Calculated properties

Crystal & Symmetry & System & Method & Remark & Energy of formation [eV] \\
\hline
AlGa$_{3}$P$_{3}$Sb & #38 & point defect Al$_{\mathrm{P}}^{×}$ (next to 4 Ga), 32-atom supercell, referenced to the pure elements & PBEsol & - & 2.1 \\
Al7P3As4 & P1 & neutral Al vacancy (site 6 of 7), 28-atom cell, from the pure elements & AM05 & doubtful: it includes the strain energy of another functional's geometry & 4.3 \\
PtCo$_{4}$Ti & #216 & point defect Vac$_{\mathrm{Pt}}^{×}$, 24-atom supercell, referenced to the pure elements & TM & doubtful: it includes the strain energy of another functional's geometry & 3.5 \\
TiZr$_{2}$Te$_{6}$ & - & point defect Vac$_{\mathrm{Te}}^{×}$ (next to 2 Ti and 1 Zr) in a sheet, 27-atom supercell, referenced to the pure elements & PBEsol & - & 2.1 \\
Pt3Cu2Al10 & C2/m & neutral Al-on-Pt antisite (site 1 of 2), 45-atom cell, from the pure elements & HSE06 & doubtful: it includes the strain energy of another functional's geometry & 3.1 \\
ZrBr$_{2}$Cl & #38 & point defect Vac$_{\mathrm{Cl}}^{×}$, 32-atom supercell, referenced to the pure elements & rev-vdW-DF2 & - & 4.3 \\
In$_{2}$ZnSe$_{4}$ & #111 & point defect Zn$_{\mathrm{In}}^{×}$, 28-atom supercell, referenced to the pure elements & r²SCAN & - & 1.2 \\
ZnIr$_{3}$La$_{2}$Ge$_{4}$ & #21 & point defect Vac$_{\mathrm{La}}^{×}$, 30-atom supercell, referenced to the pure elements & vdW-DF-C09 & doubtful: it includes the strain energy of another functional's geometry & 4.7 \\
In$_{5}$CuPd$_{6}$ & #12 & point defect Vac$_{\mathrm{In}}^{×}$ (site 2 of 3), 24-atom supercell, referenced to the pure elements & HSE06 & doubtful: it includes the strain energy of another functional's geometry & 1.9 \\
AlGaMn & #131 & point defect H$_{\mathrm{i}}^{×}$, 24-atom supercell, referenced to the pure elements & TM & doubtful: it includes the strain energy of another functional's geometry & 0.1 \\
ZrPdGe & P21/m & neutral Pd-on-Zr antisite (next to 5 Ge, 6 Pd and 4 Zr), 36-atom cell, from the pure elements & r2SCAN+SOC & doubtful: it includes the strain energy of another functional's geometry & 2.2 \\
La6PtSe3S2 & P-1 & neutral Pt-on-La antisite (next to 2 Pt, 1 S and 3 Se), 36-atom cell, from the pure elements & r²SCAN & - & 2.3 \\
GaZn$_{3}$Pt$_{4}$Sr$_{2}$ & #115 & point defect Vac$_{\mathrm{Pt}}^{×}$ (site 1 of 3), 30-atom supercell, referenced to the pure elements & PBEsol & - & 1.6 \\
AlZn$_{3}$Pt$_{4}$Sr$_{2}$ & #115 & point defect Vac$_{\mathrm{Zn}}^{×}$ (4-fold site), 40-atom supercell, referenced to the pure elements & r2SCAN+SOC & doubtful: it includes the strain energy of another functional's geometry & 1.6 \\
In$_{3}$AuBa & #107 & point defect Vac$_{\mathrm{In}}^{×}$ (4-fold site), 25-atom supercell, referenced to the pure elements & PBEsol & - & 1.3 \\
InMnV$_{6}$ & #200 & point defect In$_{\mathrm{Mn}}^{×}$, 32-atom supercell, referenced to the pure elements & r²SCAN & - & 0.0 \\
AlAgAu$_{2}$Te$_{4}$ & #121 & point defect Vac$_{\mathrm{Ag}}^{×}$, 32-atom supercell, referenced to the pure elements & MACE-MPA-0 (machine-learned potential) & - & 0.6 \\
Cu$_{4}$ZrMg & #216 & point defect Vac$_{\mathrm{Mg}}^{×}$, 24-atom supercell, referenced to the pure elements & HSE06 & doubtful: it includes the strain energy of another functional's geometry & 1.6 \\
MgAuSb & I-4m2 & neutral Au vacancy, under -2% of biaxial strain in the (001) plane, 24-atom cell, from the pure elements & PBEsol & - & 0.7 \\
PdTl$_{2}$Br$_{4}$ & #123 & point defect Vac$_{\mathrm{Tl}}^{×}$, 28-atom supercell, referenced to the pure elements & PBEsol & - & 1.9 \\
Ni3Cu2Ga & Cmmm & neutral Ni vacancy (next to 6 Cu, 2 Ga and 4 Ni), 36-atom cell, from the pure elements & SOGGA & doubtful: it includes the strain energy of another functional's geometry & 1.5 \\
Zn$_{2}$CuP$_{2}$O$_{8}$ & #2 & point defect Vac$_{\mathrm{O}}^{×}$ (site 3 of 4), 26-atom supercell, referenced to the pure elements & r2SCAN+D4 & doubtful: it includes the strain energy of another functional's geometry & 5.0 \\
PdCaO$_{3}$ & #63 & point defect Pd$_{\mathrm{Ca}}^{×}$, 30-atom supercell, referenced to the pure elements & optB86b-vdW & doubtful: it includes the strain energy of another functional's geometry & 7.1 \\
NiCo$_{8}$MoTa$_{2}$ & #156 & point defect Vac$_{\mathrm{Co}}^{×}$ (next to 6 Co, 2 Mo, 1 Ni and 3 Ta), 36-atom supercell, referenced to the pure elements & PBEsol & - & 1.6 \\
NbTaMgBa$_{3}$O$_{9}$ & #156 & point defect Vac$_{\mathrm{O}}^{×}$ (next to 1 Mg and 1 Ta), 30-atom supercell, referenced to the pure elements & HSE06 & doubtful: it includes the strain energy of another functional's geometry & 6.5 \\
Sr2Cu4SnGe3 & P-4m2 & neutral Sn vacancy, 40-atom cell, from the pure elements & PET-OMat-S (machine-learned potential) & - & 1.3 \\
BiIrY & #157 & point defect Vac$_{\mathrm{Bi}}^{×}$, 27-atom supercell, referenced to the pure elements & PBEsol & - & 2.2 \\
HfSnSi2O8 & Cmmm & neutral Hf-on-Sn antisite, 48-atom cell, from the pure elements & PBEsol & doubtful & -5.2 \\
PtCo$_{3}$Sc$_{2}$ & #166 & point defect Pt$_{\mathrm{Co}}^{×}$, 24-atom supercell, referenced to the pure elements & HSE06 & doubtful: it includes the strain energy of another functional's geometry & -0.9 \\
SnHf$_{4}$Se$_{10}$ & #12 & point defect Sn$_{\mathrm{i}}^{×}$, 30-atom supercell, referenced to the pure elements & r2SCAN+D3(BJ) & - & 0.4 \\
La$_{3}$SO$_{3}$ & #148 & point defect Vac$_{\mathrm{S}}^{×}$, 28-atom supercell, referenced to the pure elements & HSE06 & - & 5.1 \\
Sn$_{2}$Ca$_{6}$O & #164 & point defect He$_{\mathrm{i}}^{×}$, 27-atom supercell, referenced to the pure elements & TPSS & doubtful: it includes the strain energy of another functional's geometry & 1.7 \\